Calculated properties

1. Hf₂ZrTiS₈ (P2/m): PBE+D3(BJ) V/N 21 A^3/atom
2. AuInSSe (R3m), at 4 GPa: DFT-PBE a-axis lattice constant 3.888 Å, unit-cell edge length c 18.71 Å, ρ 8.599 g cm⁻³, ⟨dNN⟩ 2.704 Å, shortest In nearest-neighbour distance 2.705 Å, maximum first-shell bond length around indium 2.808 Å
3. InGaAlSb3 (P3m1), -2% uniaxial strain along [1-100]: DFT-PBEsol a-axis lattice constant 4.372 Å, unit-cell edge length c 10.89 Å, ρ 5.238 g cm⁻³, ⟨dNN⟩ 2.674 Å, shortest Ga nearest-neighbour distance 2.655 Å, maximum first-shell bond length around gallium 2.683 Å
4. TiTaSi₂ (Pmm2): DFT-PBE DOS within ~0.2 eV of EF 0.553 states/eV per atom, average vF 4.955 10⁵ m/s